Calculated properties

a TbHg (110) contact to Cu2SiS3 (010) was studied in r2SCAN+rVV10 with HSE06 band edges (remark: this method failed a lab check: a barrier's change between two metals on one substrate; 4f levels left out), where its electron barrier equals 1.20 eV and its hole barrier equals 1.31 eV.
TiO2 (100) (P42/mnm) on top of SrZrN2 (10-14) was studied in r2SCAN+rVV10, where its work of separation equals 0.722 J/m², its shortest distance across equals 2.47 Å and its interface dipole equals 2.06 eV.
Within r2SCAN+rVV10, Rh (111) on top of TiO2 (101) (rutile structure) (remark: this method failed a lab check: a work of adhesion's change between two substrates) is found to have a work of separation of 1.52 J/m², a work of adhesion (at most twice the metal's surface energy) of 1.52 J/m² and a contact angle of 116 degrees.
P63/mmc Ti3SiC2(0001) on Ibam SiS2(100) was studied in r2SCAN+rVV10 (remark: this method failed a lab check: work of separation), where its work of separation equals 2.58 J/m².
Fm-3m Pt(111) on Cmcm SrSn(010) was studied in r2SCAN+rVV10, where its work of separation equals 2.47 J/m², its shortest distance across equals 2.69 Å and its contact potential equals 3.65 eV.
Within r2SCAN+rVV10, Nb4AlC3 (0001) on top of Au (111) is found to have a work of separation of 3.87 J/m², a shortest distance across of 2.70 Å and a contact potential of -0.583 eV.
Within r2SCAN+rVV10, MoP2 (010) on top of NbB (010) is found to have a work of separation of 3.62 J/m², a shortest distance across of 2.01 Å and a contact potential of 0.873 eV.
a Mg(OH)2/Mo0.25W0.75Se2 heterobilayer was studied in r2SCAN+rVV10 with HSE06 band edges, where its electron barrier from the lower sheet into the upper equals 2.66 eV.
Within r2SCAN+rVV10, Nb (110) on top of ZrO2 (110) (polar orthorhombic hafnia structure) (remark: this method failed a lab check: a work of adhesion's change between two substrates) is found to have a work of separation of 2.13 J/m², a work of adhesion (at most twice the metal's surface energy) of 2.13 J/m² and a contact angle of 98.2 degrees.
Within r2SCAN+rVV10 with HSE06 band edges, a CdSnAs2 (110)/cubic CdS (110) junction is found to have a valence offset (film less substrate) of 1.40 eV and a conduction offset (film less substrate) of -0.521 eV.
TiO2 (100) (P42/mnm) on top of monoclinic Ga2O3 (100) was studied in r2SCAN+rVV10, where its work of separation equals 0.714 J/m², its shortest distance across equals 1.92 Å and its interface dipole equals 0.551 eV.
Ta (110) on top of Ti2N (110) (anti-rutile structure) was studied in r2SCAN+rVV10, where its work of separation equals 3.87 J/m², its work of adhesion (at most twice the metal's surface energy) equals 3.87 J/m², its contact angle equals 69.3 degrees and its spacing equals 1.69 Å.
Within r2SCAN+rVV10, GeSb2Te4 (0001) on top of RbSmS2 (0001) is found to have a work of separation of 0.230 J/m², a shortest distance across of 3.81 Å and an interface dipole of 1.97 eV.
Fm-3m Ca(111) on Pnma Ca3SiO(110), fit 3 was studied in r2SCAN+rVV10 (remark: this method failed a lab check: work of separation), where its work of separation equals 0.963 J/m².
Ba6ZrS8 (barium zirconium sulfide) [Fm-3m] was studied in evGW0, where its calculated band gap equals 4.06 eV.
Ni3Sn4 (100) on top of ZrPtGe (100), fit 3 was studied in r2SCAN+rVV10, where its work of separation equals 3.82 J/m², its shortest distance across equals 2.39 Å and its contact potential equals 0.681 eV.